DFT results

With CCSD(T)//ωB97X-D3(BJ), we obtain for the ligand-exchange pathway from ZrCl4 + SiH2I2 to ZrCl3I + SiH2ClI in the gas phase (remark: not checked against measurements) a heat of reaction ΔH at 298 K of -2.2 kJ/mol.
With transition-state theory on optB88-vdW//r2SCAN+rVV10, we obtain for (dimethylamino)dimethyl(octyl)silane adsorbed on a-Al2O3 slab with 7.2 surface OH per nm² (2.22 nm² supercell) (remark: not checked against measurements; crowded by its periodic images; one patch of a glass that a learned potential made; the slab has a lower form) an Arrhenius E_des for intact molecular desorption at 250 °C of 1.84 eV, a log10(k_des/s⁻¹) for molecular desorption at 150 °C of 0.7, a log10(k_des/s⁻¹) for molecular desorption at 250 °C of 4.9, a log10(k_des/s⁻¹) for molecular desorption at 350 °C of 7.7 and a log10(k_des/s⁻¹) for molecular desorption at 450 °C of 9.7.
Calculations on the recoil ejection of F from the surface of Si(111), with one H on each top Si atom, then modified (added HF: 0.9 per nm²) (kick along the outward normal to the F atom, which has 1 F-Si bond to the surface and is outermost, 1.15 nm² cell at 0 K, one trajectory after a recoil of 6.616 eV) with r2SCAN molecular dynamics yield an out-of-plane kinetic energy of the fluorine atom at 6.88 fs of 5.02 eV, an out-of-plane kinetic energy of the fluorine atom at 15.16 fs of 3.21 eV, an out-of-plane kinetic energy of the fluorine atom at 24.16 fs of 2.08 eV, an out-of-plane kinetic energy of the fluorine atom at 36.16 fs of 1.39 eV, an out-of-plane kinetic energy of the fluorine atom at 51.16 fs of 1.00 eV and an out-of-plane kinetic energy of the fluorine atom at 67.66 fs of 0.81 eV.
With B3LYP-D4/C-PCM, we obtain for the intermediate in the aqueous cleavage of the Si-O bond of Si(OH)3-OSO2OH (a cluster model of SiO2 in sulfuric acid) by water (helped by H3PO4) (3 further explicit waters, etchant at 1 mol/L, associative path; at this point: adduct) a r(Si–O_leaving) of 1.816 Å.
Calculations on the loss of one H atom from adsorbed SiH2 to the Ru(10-15) surface, leaving SiH* and H* with RPBE//rev-vdW-DF2 (remark: the top lies below the separated reactants or products) yield an intrinsic activation energy of the surface step, from the adsorbed reactant of -0.02 eV.
With HSE06, we obtain for Y-substituted wurtzite Ga0.75Sc0.25N (2.08% cation-site substitution) (0 GPa, Ga35Sc12YN48 quasirandom supercell, single configuration) (remark: the same calculation in r2SCAN+rVV10 missed its lab check) an optical dielectric constant normal to the c-axis of 5.34 and an extraordinary component of the high-frequency dielectric tensor, E ∥ c of 5.47.
With r²SCAN, we obtain for slip by 1/6[11-2] on the (111) plane in titanium aluminide (No. 123) (remark: not checked against measurements) a maximum restoring stress, relaxation along the plane normal only of 5.29 GPa.
Calculations on the reaction P (adatom) + As (top layer) → P (top layer) + As (adatom) (an adatom's exchange into the top layer) on clean (110) surface of GaAs (1.35 nm² surface cell) with HSE06-D3(BJ)//r2SCAN+rVV10 (remark: not checked against measurements) yield a reaction energy, E(products) − E(reactants) of -0.05 eV.
With HSE06 on r2SCAN geometries, we obtain for an O atom (neighbours In at 2.11 Å (which has 5 O), In at 2.21 Å (5 O), In at 2.21 Å (6 O), In at 2.34 Å (7 O); 2.97 Å from the defect) at an O vacancy holding two H (charge +1; as H2; the missing O was bonded to 1 In and 2 Ga; nearest metals Ga at 1.8 Å, In at 2.1 Å, Ga at 3.0 Å, Ga at 3.0 Å and Ga at 3.2 Å) in amorphous In-Ga oxide (In:Ga = 1:1) (remark: not checked against measurements; a learned potential made the glass; it may ionize in a larger cell; this form is never the stable one in HSE06) a ¹⁷O isotropic hfcc of -90.0 MHz, an oxygen-17 principal hyperfine parameter A of smallest magnitude of -76.0 MHz, an intermediate-magnitude principal value of the ¹⁷O hyperfine tensor of -77.0 MHz and a principal value of A(¹⁷O) with the largest magnitude of -118 MHz.
Calculations on the transition state in the aqueous cleavage of the Sn-O bond of Sn(OH)3-OZn(OH)(H2O)2 (a cluster model of an oxide of In, Ga, Zn or Sn, such as IGZO or ITO) by water (3 further explicit waters, in pure water, hydrolysis; at this point: Sn-O breaks) with B3LYP-D4/C-PCM yield a r(Sn–O_leaving) of 3.256 Å and an imaginary frequency (absolute value) of 72 1/cm.
Calculations on Ni substituting for one Si atom at a depth of 0.4 Å in Sc-terminated ScSi(010) (axes c < a < b) with r2SCAN+rVV10 on rescaled rev-vdW-DF2 geometries (remark: the same calculation in rev-vdW-DF2 missed its lab check on pure metals) yield a ΔE_subst with ferromagnetic Ni(s) as source and Si(s) as sink of 0.72 eV.
With B3LYP-D4/C-PCM, we obtain for the second intermediate in the aqueous cleavage of the Si-N bond of Si(NH2)3-NHSiH3 (a cluster model of silicon nitride) by NH2O⁻ (3 further explicit waters, etchant at 1 mol/L, associative path; at this point: adduct) a r(Si–N_leaving) of 2.120 Å, a Si-O bond length (entering group) of 1.767 Å and a new bond–leaving group bond angle of 177 deg.
Calculations on the loss of one H atom from adsorbed CH3NC(CH3)NCH to the Cu(111) surface, leaving CH3NC(CH3)NC* and H* with rev-vdW-DF2 yield a length of the breaking C-H bond in the transition state of 1.57 Å, a TS imaginary mode frequency with a frozen slab (absolute value) of 893 1/cm, a transition-state net Bader charge of the adsorbate of -0.60 e and a zero-point vibrational energy correction to the forward reaction barrier of -0.18 eV.
Calculations on the Br⁻ + WClBr2⁺ ion-pair channel of gas-phase WClBr3 under electron impact with B2GP-PLYP-D3(BJ)//ωB97X-D3(BJ) (remark: not checked against measurements; a ground state's spin is unsure) yield a 0 K thermochemical limit for the reaction of 8.11 eV.
With scalar-relativistic LDA, we obtain for the Br + Rh system (two neutral atoms in free space) (lowest-lying state found, measured from the free-atom dissociation limit) (remark: not checked against measurements) an interaction potential at an internuclear distance of 0.3 Å of 9642.8 eV, an interaction potential at an internuclear distance of 0.45 Å of 3253.2 eV, an interaction potential at an internuclear distance of 0.5 Å of 2312.3 eV, an interaction potential at an internuclear distance of 0.6 Å of 1256.3 eV, an interaction potential at an internuclear distance of 0.7 Å of 742.4 eV and an interaction potential at an internuclear distance of 0.8 Å of 457.5 eV.
With RPBE on r2SCAN geometries, we obtain for an added Cu atom in a-Ru50Ta50 (inserted into the largest voids, then relaxed, average over sites) (remark: the same calculation in r2SCAN missed its lab check; a learned potential made the glass; single hops understate the barrier to diffusion) a minimum migration energy for one hop of 1.03 eV.
Calculations on polar orthorhombic (Pca21) ZrO2 with Ce on 6.25% of the cation sites, with the dopants filling adjacent cation planes in turn, normal to the polar phase's b axis (stress-free, Zr30Ce2O64 cell) with r2SCAN+rVV10 yield a mean Born effective charge on Ce atoms of 5.54 e, a mean Born effective charge on Zr atoms of 5.41 e and a mean Born effective charge on O atoms of -2.71 e.
Calculations on the elementary step cyclo[CH(CH2CH3)CH2CH2CH2CH2CH2]* → cyclo[C(CH2CH3)CH2CH2CH2CH2CH2]* + H* on the Mo(110) surface with harmonic transition-state theory on RPBE//rev-vdW-DF2 yield a log₁₀(k_−1/s⁻¹), reverse step, per site with θ = 1 for each reacting adsorbate, T = 300 °C of 3.3 and a reactive sticking coefficient at 300 °C (log10) of -19.9.
With ωB97M-V//ωB97X-D3(BJ), we obtain for gaseous AuCl(C2H4) (name: chloro(ethylene)gold) an energy change of the cation on relaxation from the neutral geometry of -0.03 eV and a change in anion energy upon geometry optimization from the neutral structure of -0.61 eV.
Calculations on the 12 O atoms (those within 4 Å of the defect) at an O vacancy (charge +2; the missing O was bonded to 4 In; nearest metals In at 2.1 Å, In at 2.2 Å, In at 2.4 Å, In at 2.8 Å and Zn at 3.0 Å) in amorphous indium-zinc oxide (1:2 In:Zn) with r²SCAN (remark: not checked against measurements; a learned potential made the glass; includes a lasting rearrangement of the glass; without the cell's charged background, about 0.2 eV higher per unit of positive charge) yield a mean initial-state ΔEB(O 1s) relative to the same atoms with no defect of 0.17 eV.
With r²SCAN, we obtain for an O atom (bonded to 3 In; 2.68 Å from the defect) at interstitial H (charge -1; as H on metal; nearest metals Zn at 1.6 Å, Zn at 2.0 Å, Ga at 2.5 Å, In at 3.2 Å and In at 3.2 Å) in amorphous indium gallium zinc oxide with an atomic ratio of In:Ga:Zn = 4:2:3 (remark: such values missed their lab check; a learned potential made the glass; usually not the lowest form at this charge) a NQCC C_Q for ¹⁷O of 6.71 MHz and an asymmetry ηQ of the quadrupole coupling tensor of 0.12.
Calculations on CH3N(CH)CH3 adsorbed on δ-Ni2Si(100) (b < a < c setting) with Ni termination with rev-vdW-DF2 yield a q_Bader(ads) of 0.11 e, a ΔΦ upon adsorption (1 adsorbate per 1.05 nm²) of -1.41 eV and a highest harmonic vibrational frequency of the adsorbate of 3059 1/cm.
With ωB97M-V/C-PCM//B3LYP-D4, we obtain for the aqueous silicon nitride etch step in which water breaks the Si-N bond of the model cluster SiF3-N(SiH3)2 with the help of F⁻ (3 additional explicit water molecules, 1 M etchant, associative mechanism) (remark: this method missed its lab check; no saddle was found, so a constrained structure stands in for it; in ωB97M-V/SMD it lies below a neighboring minimum, so is no barrier from that side) an activation free energy from the separated reactants to the first transition state (Si–F bond formation) at 25 °C of 32.8 kJ/mol.
Calculations on the gas-phase dissociative ionization e⁻ + SiH3(dmae) → SiH3 + dmae⁺ (rearranged) + 2 e⁻ (dmae: 2-dimethylaminoethoxo) with PBE0-D3(BJ)//ωB97X-D3(BJ) (remark: not checked against measurements) yield a 0 K thermochemical limit for the reaction of 9.44 eV.